Calculated properties

HfO<sub>2</sub> + 3.12 at.% Ca + 6.25 at.% Nb (cation basis), orthorhombic Pbca, antipolar, zero stress, one Hf<sub>29</sub>Nb<sub>2</sub>CaO<sub>64</sub> special quasirandom structure (SQS) by r2SCAN+rVV10 => effective coordination number of Nb 6.6, mean bond length of Nb 2.049 Å, effective coordination number of Hf 6.8, mean bond length of Hf 2.132 Å, effective coordination number of Ca 6.8, mean bond length of Ca 2.294 Å